Computed values

Crystal	Symmetry	Case	Method	Remark	Result
K2Ag2GeS4(001) surface	Fddd	thickness t = 5.2 Å	HSE12s	-	calculated E_gap 3.56 eV
Sc2Ga3AlN6	Cmmm	(010) surface, 19.2 Å film	DFT-r2SCAN	-	surface energy σ 0.91 J/m2
In5GaN6	P2	Al_In (site 2 of 3), 1 in every 10 substituted	vdW-DF	doubtful: it includes the strain energy of another functional's geometry	substitution energy -2.73 eV
Ag3Cu2	R-3m	Mg_Ag (next to 12 Ag), 1 in every 21 substituted	SG4	-	substitution energy -0.59 eV
Sr2Ga2Ge(001) surface	C2/m	thickness t = 10.5 Å	r2SCAN+D3(BJ)-ATM	-	electron work function 2.68 eV
laitakarite (Bi4Se3)	R-3m	Sc substituting for Bi (6-fold site), 1 in 16	r2SCAN+D3(BJ)	-	a-axis lattice constant 4.244 Å; cell length c 40.82 Å; average bond length at the dopant site (6 nearest neighbors) 2.777 Å; change in cell volume per atom -0.930 %
TiNb2Ru6Al3	I4/mmm	neutral Ru-on-Nb antisite, 24-atom cell, from the pure elements	DFT-PBEsol	-	formation energy 2.17 eV
Ti2PBi	P63/mmc	neutral Bi_P, periodic cell with 32 atoms	r2SCAN+D3(BJ)+SOC	-	N(E) within ~0.4 eV of EF 0.524 states/eV per atom
ZrGe (zirconium monogermanide)	Cmcm	neutral Ge_i, supercell of 24 atoms, under zirconium-rich conditions	DFT-PBEsol	-	formation energy 6.05 eV
montroydite (HgO)	Pnma	Mn substituting for Hg, 1 in 16	rVV10	doubtful: the moment doesn't fit the electron count, so bands are partly filled on this k-mesh	total spin moment ms of the cell 3.963 μB; maximum site-projected spin moment 3.133 μB
ZrTiPd	P4/nmm	-	DFT (LDA)	doubtful: it includes the strain energy of another functional's geometry	ΔHf -0.44 eV/atom
AuCuSn2(11-20) surface	R-3	thickness t = 11.0 Å	DFT-HSE06	doubtful: it includes the strain energy of another functional's geometry	surface energy σ 0.73 J/m2